Calculated properties

The band of the Si-O stretch of OH bonded to Si (mixed with the motion of the slab's own bonds; the lower in wavenumber of 2 such; one mode per cell) at the reacting site before the step O-HfCl3* + H2O → O-HfCl2(OH)* + HCl (earlier: HfCl4 binds at O-H and loses Cl as HCl) on SiO2(101) (α-cristobalite, 4.9 single silanols/nm²) (1.6 nm² cell) was studied in r2SCAN+rVV10, where its bond length averaged over the stretching bonds equals 1.634 Å, its longitudinal Cartesian force constant between the bonded atoms equals 25.3 eV/Å² and its relative contribution of the named vibration to the band equals 73 %.